PBEsol on HSE06 geometries gives C_O in polar orthorhombic HfO₂ in Pca2₁ (charge +1, spin 1/2, on the O site with 4 Hf at a mean 2.18 Å, about C1 symmetry, nucleus: C with 1 O at 1.44 Å and 4 Hf at 2.22 to 2.51 Å, part of the defect and with the most spin) (remark: the electron may be partly the host's own) a carbon-13 contact hyperfine coupling of 44.0 MHz, a dipolar ¹³C hyperfine coupling constant T (A∥ = a_iso + 2T) of 56.5 MHz and an atomic spin population (Voronoi partitioning) of 0.586 electrons. r²SCAN-D4//ωB97X-D3(BJ) predicts that the reaction of Al(CH₃)₃ with H₂O₂ to form Al(CH₃)₂(OOH) and CH₄ in the gas phase has a heat of reaction ΔH at 298 K of -164.9 kJ/mol. HSE06 on r²SCAN geometries predicts that an In atom (bonded to 5 O; 2.47 Å from the defect) at an O vacancy holding one H (charge +1; as H on metal; the missing O was bonded to 3 In; nearest metals In at 2.0 Å, In at 2.2 Å, In at 2.5 Å, In at 3.2 Å and In at 3.7 Å) in In₂O₃ in the amorphous phase (remark: such values missed their lab check, which had only other elements; a learned potential made the glass) has a quadrupole coupling constant C_Q of ¹¹⁵In of 394 MHz. r²SCAN + Boltzmann transport predicts that Al-terminated θ-CuAl2(101) with a flat, clean surface (termination with the outermost layer 1.19 Å above the (Al) layer beneath it, primitive surface unit cell) (remark: this method missed its lab check on pure metals) has a 1 − p, with p the Fuchs specularity parameter (0 for specular reflection) of 0.957, a direction-averaged (ρ − ρ_bulk)·d per surface of a thick film of 14.38 μΩ cm nm, a (ρ_film − ρ_0)·t/2 for a thick film with two identical surfaces, j ∥ [010] of 15.77 μΩ cm nm, a (ρ_film − ρ_0)·t/2 for a thick film with two identical surfaces, j ∥ [101̄] of 12.99 μΩ cm nm, a drift-momentum loss fraction 1 − p on electron scattering, as calculated before relaxation (specular = 0) of 1.000 and a thickness-normalized surface resistivity contribution, Δρ·t per surface, thick film, hypothetical perfectly diffuse surface of 15.02 μΩ cm nm. r²SCAN+rVV10 on rescaled r²SCAN geometries predicts that neutral V_W in W in Im3̄m (remark: not checked against measurements) has a formation energy E_f of 3.71 eV. In the lab, W (bcc, Im-3m) shows a vacancy formation energy of 3.5 eV (monovacancy, positron annihilation). HSE06 on r²SCAN geometries gives an extra Co atom in borosilicate glass with four B to 15 Si (q = 0, cell-to-cell mean) (remark: not checked against measurements; the glass is a bond-switching model; an electronic state is unsure) a migration barrier over 10 Å from the lowest-energy site of 1.31 eV. HSE06 (relaxed in HSE06) gives nitrogen incorporated in place of oxygen in an amorphous oxide of In, Ga and Zn in the atomic ratio 4:2:3 (O site, original bond lengths 1.85 Å (Ga), 1.87 Å (Zn), 2.14 Å (In)) (remark: a learned potential made the glass; not checked against measurements, and a related check on crystals missed; the RPA puts such levels lower in energy; one site in one model) a (−1/+1) thermodynamic transition level below the conduction band edge of 0.72 eV. RPBE + harmonic transition-state theory on rescaled r²SCAN geometries and vibrations predicts that oxygen interstitial migration in HfN in Fm3̄m (P_H₂O = P_H₂ = 1 bar, hypothetical dilute solution with compound formation suppressed) (remark: not checked against measurements) has a log10 permeability in atoms/(m·s) at 100 °C of -36.2, a log10 permeability in atoms/(m·s) at 400 °C of -10.8 and a log10 permeability in atoms/(m·s) at 800 °C of 1.0. detailed balance with unit sticking on optB88-vdW//rev-vdW-DF2 gives CH3NH2 adsorbed on Al-terminated Al3Ta(110) (remark: the same calculation in rev-vdW-DF2 missed its lab check on binding energies) a base-10 logarithm of the desorption rate constant in s⁻¹ at 200 °C of 5.6, a base-10 logarithm of the desorption rate constant in s⁻¹ at 300 °C of 7.5 and a base-10 logarithm of the desorption rate constant in s⁻¹ at 400 °C of 8.7. r²SCAN predicts that copper diffusion by exchange with a vacancy in CNb in Fm3̄m (on the Nb sublattice, in a pair with one Nb vacancy) (remark: not checked against measurements) has a vacancy–solute binding energy, positive for attraction of -0.06 eV. a collision-limit estimate on ωB97M-V//PBE0-D3(BJ) predicts that the gas-phase reaction WCl2 → WCl + Cl (remark: not checked against measurements; a ground state's spin is unsure) has an upper limit of log10 k∞ (k∞ in s⁻¹) at 200 °C of -32.8, an upper limit of log10 k∞ (k∞ in s⁻¹) at 300 °C of -24.3 and an upper limit of log10 k∞ (k∞ in s⁻¹) at 400 °C of -18.4. scalar-relativistic r²SCAN gives an isolated pair of neutral P and Hf atoms (lowest electronic state found, relative to the separate atoms) (remark: not checked against measurements; lacks spin-orbit coupling, which matters here) a V(r = 0.9 Å) of 190.2 eV, a V(r = 1 Å) of 119.5 eV, a V(r = 1.1 Å) of 75.40 eV, a V(r = 1.2 Å) of 48.10 eV, a V(r = 1.3 Å) of 30.85 eV and a V(r = 1.4 Å) of 19.14 eV. r²SCAN on HSE06 geometries predicts that V_C-V_Si in 4H-CSi (4H polytype, charge -3, spin 1/2, on the hexagonal site of C and the quasi-cubic site of Si, about Cs symmetry, nucleus: Si with 4 C at 1.87 to 1.89 Å, 3.03 Å from the atom with the most spin) (remark: the isotropic part lacks core polarization) has an A_iso(²⁹Si) of -25.3 MHz and an anisotropic part b of the silicon-29 hyperfine interaction (where A∥ = a + 2b) of -1.99 MHz. r²SCAN predicts that an O atom (bonded to 1 In, 1 Ga and 2 Zn; 3.23 Å from the defect) at interstitial H (charge -1; as H on metal; nearest metals Zn at 1.8 Å, In at 2.0 Å, In at 2.4 Å, Ga at 2.7 Å and Ga at 2.7 Å) in amorphous InGaZnO4 (cooled at 3 K/ps) (remark: not checked against measurements; a learned potential made the glass; usually not the lowest form at this charge; without the cell's charged background, about 0.2 eV higher per unit of positive charge; with the core hole its sign may differ) has an initial-state chemical shift of the O 1s binding energy from its mean in the defect-free film of 0.33 eV and an initial-state O 1s core-level shift (CLS) from the same atom's binding energy in the pristine structure of -0.05 eV. PBEsol + transition-state theory with r²SCAN vibrations gives Pt2Si in I4/mmm (0.2 at.% excess Si) (remark: the same calculation in r2SCAN missed its lab check on diffusion in compounds; a lower path may exist) an activation energy for net-transport (non-tracer) diffusion of Si along the c axis at 300 °C of 1.17 eV, a log10 of the mass-transport (non-tracer) diffusion coefficient of Si along the c axis in cm²/s at 100 °C of -21.6, a log10 of the mass-transport (non-tracer) diffusion coefficient of Si along the c axis in cm²/s at 300 °C of -16.1 and a log10 of the mass-transport (non-tracer) diffusion coefficient of Si along the c axis in cm²/s at 400 °C of -14.6. CCSD(T)//PBE0-D3(BJ) predicts that the gas-phase reaction Cu(hfac)(vtms) + H2O → Cu(OH)(vtms) + Hhfac (hfac: hexafluoroacetylacetonato, vtms: vinyltrimethylsilane) (remark: not checked against measurements) has a heat of reaction at 298 K (ΔH, negative if exothermic) of 136.1 kJ/mol.